First-principles data

When orthorhombic Y-Fe-In compound YFe2In (Pmma, No. 51) is calculated with r2SCAN, the distance between nearest iron atoms is 2.47 angstrom, the NN Fe–In separation is 2.78 angstrom and the NN Y–Fe separation is 2.80 angstrom.